Computed values

[PBEsol+D3] Cs4SrCaMg2Bi4 in I-42m: mean electron effective mass = 0.10 m_e
[PBEsol] N3 Sc1 Ti2 in Immm (remark: without LO-TO splitting): highest zone-center phonon frequency = 617 cm-1